monoclinic AlGaYN3 [No. 12] / DFT-PBEsol (remark: doubtful) / hole mass (harmonic mean over directions) 0.683 m_e
orthorhombic NiFe3B2 [No. 42], +3.38% shear strain between [001] and [100] / DFT-PBEsol / mean distance to the nearest neighbour 2.114 Å / shortest distance from Ni to its first shell of neighbours 2.127 Å / longest distance from Ni to its first shell of neighbours 2.699 Å
PbSnP2 [P-6m2] / PET-MAD-S 1.6 (machine-learned potential) / volume 27.5 Å³ per atom
In2GaP3 [I-4m2], on the lattice of In2GaAs3 / PET-OMat-S+D3(BJ) (machine-learned potential) (remark: doubtful: a control may not isolate what it is meant to, or may not be quite as described) / shear modulus (Hill average) 33.09 GPa / Young's modulus (Hill average) 76.29 GPa / elastic constant C11 84.91 GPa / elastic constant C12 3.12 GPa / elastic constant C13 21.01 GPa / elastic constant C33 69.45 GPa
rhombohedral AlInO3 [No. 160] / SevenNet-l3i5+D3(BJ) (machine-learned potential) (remark: without LO-TO splitting) / highest zone-center phonon frequency 643 cm⁻¹
cubic titanium orthosilicate (TiSiO4) [No. 216], on the lattice of ZrSiO4 / DFT-HSE06 / theoretical band gap 5.04 eV
cubic SrZrO3 [Pm-3m] / PET-OMAD-S+D3(BJ) (machine-learned potential) / lowest optical phonon at the zone centre (negative if imaginary) -80.71 cm⁻¹
monoclinic Pb2CdMgO4 [No. 6] / MACE-MPA-0 (machine-learned potential) / volume 19.8 Å³ per atom
monoclinic InMnCaF7 [No. 15] / PBE+U / net magnetic moment 0.50 μB per atom
NaFeMnO4 [Imma] / PBE+U / formation energy -1.83 eV per atom
cubic sodium germanide (NaGe) [No. 227] / DFT (LDA) / volume 20.3 Å³ per atom
hexagonal NbSiC2 [No. 186] / DFT (LDA) / density of states within about 0.2 eV of the Fermi level 0.428 states/eV per atom
rhombohedral Ti3Hf4N7 [No. 166] / MACE-MPA-0 (machine-learned potential) / volume 10.8 Å³ per atom
trigonal Al6Ta3Hf3C10 [No. 156], at 10 GPa / rSCAN / density of states within about 0.4 eV of the Fermi level 0.178 states/eV per atom
orthorhombic MoSiC2 [No. 38], Pm order with 67% unlike pairs / PET-OMAD-S (machine-learned potential) / energy relative to the R3m order 100.6 meV/atom
trigonal Zn2Cd4S3Se3 [No. 156] / DFT-PBE / formation energy -0.64 eV per atom